* BaSr2CaO4 [P4/mmm]: HSE06 hybrid DFT mean atomic volume 17.6 Å³/atom
* (010)-oriented Au3InAl surface [P2_1/m], film thickness 6.4 Å: DFT-LDA WF 4.66 eV
* In2B2PAs3 [Cm]: B3LYP calculated largest eigenvalue gap in the neighborhood of the Fermi level 0.992 eV, calculated E_gap (HOMO-LUMO) 0.992 eV
* ordered Sr0.5Ca0.5Ni2F6 [C2/m]: TM (remark: doubtful) electron band mass 5.90 m0
* RbIO2F2 [Pca2_1]: HSE06 hybrid DFT mean atomic volume 19.8 Å³/atom
* Ru3PtAl4 [R-3m], (11-20) surface, 6.3 Å film: HSE06 hybrid DFT calculated Eg 0.00 eV
* CsAgO [I4/mmm]: DD-PBE0 calculated largest eigenvalue gap in the neighborhood of the Fermi level 3.645 eV, calculated E_gap (HOMO-LUMO) 3.645 eV
* RbAuSeS2 [C2/c]: DFT (PBEsol) electron band mass 0.48 m0
* (010)-oriented Ga2AlP2Sb surface [Cm], film thickness 8.0 Å: HSE06 hybrid DFT calculated smallest valence-to-conduction band gap at the same k-point 1.889 eV
* Y2H2ClI3 [P3m1]: HSE03 calculated largest eigenvalue gap in the neighborhood of the Fermi level 3.719 eV, calculated E_gap (HOMO-LUMO) 3.719 eV
* WSeTe [Pmmn], neutral Se-on-Te antisite, 24-atom cell, from the pure elements: r²SCAN+rVV10 formation energy E_f -0.75 eV
* (11-20)-oriented SrHSBr surface [P6_3mc], film thickness 9.3 Å: DFT (PBEsol) ionisation energy 6.09 eV
* VNi2Ga [I4/mmm], (100) surface, 7.8 Å film: DFT-LDA WF 4.84 eV
* NbIr [Pnma]: TASK near-Fermi-level density of states (DOS, window half-width ≈ 0.4 eV) 0.574 states/eV per atom
* Zr2RuPd [P4/mmm], neutral Zr-on-Pd antisite defect (Zr_Pd), 32-atom supercell: DFT (PBEsol) near-Fermi-level density of states (DOS, window half-width ≈ 0.4 eV) 0.855 states/eV per atom
* Sc9Ni3PtAu5 [Cm], far pair: r2SCAN meta-GGA near-Fermi-level density of states (DOS, window half-width ≈ 0.4 eV) 0.672 states/eV per atom, pairwise interaction energy ΔE_int (positive = repulsive) -0.116 eV